Computed values

According to r2SCAN+rVV10, the reaction F(g) → F(surface) on initially clean W(100) after adsorption of 15.0 F atoms per nm² (0.80 nm² cell) (remark: this method missed its lab check; r2SCAN+rVV10's magnetism here may be an artefact) has a coverage-averaged reaction energy, 0 → this coverage of -5.35 eV.
According to r2SCAN+rVV10, the reaction HF(g) → F(surface) + 1/2 H2(g) on ZrN(100) slab, initially bare, with F surface coverage of 4.8 atoms per square nanometre (0.84 nm² cell) (remark: not checked against measurements) has a coverage-averaged reaction energy, 0 → this coverage of -2.35 eV.
At the r2SCAN+rVV10 level, the reaction HBr(g) → Br(surface) + 1/2 H2(g) on initially clean Mo(211) after adsorption of 4.1 Br atoms per nm² (0.97 nm² cell) (remark: this method missed its lab check; r2SCAN+rVV10's magnetism here may be an artefact) shows a coverage-averaged reaction energy, 0 → this coverage of -2.82 eV.
At the RPBE//r2SCAN+rVV10 level, the reaction HI(g) → I(surface) + 1/2 H2(g) on initially bare CoSi2(111), ending in a Si-Co-Si trilayer, after adsorbing 3.6 I per nm² (1.10 nm² cell) (remark: not checked against measurements) shows a coverage-averaged reaction energy, 0 → this coverage of -0.93 eV.
According to rev-vdW-DF2//r2SCAN+rVV10, the reaction S(g) → S(surface) on initially clean Al(100) after adsorption of 0.8 S atoms per nm² (1.27 nm² cell) (remark: r2SCAN+rVV10 missed its lab check) has a coverage-averaged reaction energy, 0 → this coverage of -4.94 eV.
According to r2SCAN+rVV10, the reaction O(surface) + F2(g) → 2 F(surface) + 1/2 O2(g) on initially bare rutile-phase GeO$_{2}$(110) with O replaced by F (2 F per O) at an areal density of 2.8 O nm⁻² (1.07 nm² cell) (remark: not checked against measurements; sensitive to the slab's thickness) has a coverage-averaged reaction energy, 0 → this coverage of -4.74 eV.
According to HSE06//r2SCAN+rVV10, the reaction H(surface) + 1/2 F2(g) → F(surface) + 1/2 H2(g) on germanium (100)-(2×1) with a single hydrogen on each dimer atom, after 6.3 H per nm² are replaced by fluorine (1.28 nm² cell) (remark: r2SCAN+rVV10 missed its lab check on metals) has a coverage-averaged reaction energy, 0 → this coverage of -2.99 eV.
According to rev-vdW-DF2//r2SCAN+rVV10, the reaction N(g) → N(surface) on initially clean Ir(100) after adsorption of 3.4 N atoms per nm² (1.18 nm² cell) (remark: r2SCAN+rVV10 missed its lab check; a rebuilt layer, which a real surface needn't reach) has a coverage-averaged reaction energy, 0 → this coverage of -5.44 eV.
At the rev-vdW-DF2//r2SCAN+rVV10 level, the reaction H(surface) + HCl(g) → Cl(surface) + H2(g) on 4H-SiC(0001), with one H on each top Si atom, after replacing 6.1 H per nm² by Cl (0.98 nm² cell) (remark: r2SCAN+rVV10 missed its lab check on metals; on the hexagonally stacked one of this polytype's two terraces) shows a coverage-averaged reaction energy, 0 → this coverage of -0.82 eV and an average ΔE of reaction over the coverage range from 3.1 per nm² to the present coverage of -0.71 eV.
According to rev-vdW-DF2//r2SCAN+rVV10, the reaction HCl(g) → Cl(surface) + 1/2 H2(g) on initially clean Ru(10-10) after adsorption of 13.1 Cl atoms per nm² (0.92 nm² cell) (remark: r2SCAN+rVV10 missed its lab check; a rebuilt layer, which a real surface needn't reach; r2SCAN+rVV10's magnetism here may be an artefact) has a coverage-averaged reaction energy, 0 → this coverage of -0.84 eV.
According to rev-vdW-DF2//r2SCAN+rVV10, the reaction OH(surface) + 1/2 F2(g) → F(surface) + 1/2 O2(g) + 1/2 H2(g) on α-quartz SiO2(10-10) with 7.6 vicinal silanols per nm², after replacing 5.3 OH per nm² by F (1.31 nm² cell) (remark: not checked against measurements) has a coverage-averaged reaction energy, 0 → this coverage of -0.47 eV.
At the r2SCAN+rVV10 level, the reaction Cl(g) → Cl(surface) on initially bare Rh(111), after adsorbing 16.1 Cl per nm² (0.75 nm² cell) (remark: this method missed its lab check; a rebuilt layer, which a real surface needn't reach; r2SCAN+rVV10's magnetism here may be an artefact) shows a coverage-averaged reaction energy, 0 → this coverage of -2.71 eV.